Computed values

At the PET-OMat-S (machine-learned potential) level, TaNbC2 in P-6m2, No. 187 shows a compression modulus of 272 GPa.
According to PET-MAD-S 1.6 (machine-learned potential), Mg2Hg3SeTe4 in Imm2 has a compression modulus of 39 GPa.
According to MACE-MPA-0 (machine-learned potential), Sc2Ga2SiO8 in C2/m, No. 12 has a compression modulus of 148 GPa.
At the PET-MAD-S 1.6 (machine-learned potential) level, Zr4MgGeC2 in P-6m2, No. 187 shows a compression modulus of 96 GPa.
At the GGA-PBE level, InAl3O6 in R-3, No. 148 shows a compression modulus of 203 GPa.
According to PET-OMat-S (machine-learned potential), YbCrMnBi2 in P3m1, No. 156 (remark: doubtful: it relaxed to a cell whose proportions differ from the given one's by over 8%) has a compression modulus of 48 GPa.
According to GGA-PBEsol, Al4SbAs3 in P-43m, No. 215 has a compression modulus of 67 GPa.
At the PET-MAD-S 1.6 (machine-learned potential) level, In4P2BiSb in Cm, No. 8 shows a compression modulus of 48 GPa.
At the MEAM (force field) level, tetrataenite (FeNi) shows a compression modulus of 180 GPa.
At the PET-OMAD-S (machine-learned potential) level, Cs2AuInCl6 in P4/mmm, No. 123 shows a compression modulus of 29 GPa.
According to GFN1-xTB (tight binding), CSi3 in P3m1, No. 156 has a compression modulus of 115 GPa.
At the PET-OMat-S (machine-learned potential) level, MoIrSi in F-43m shows a compression modulus of 224 GPa.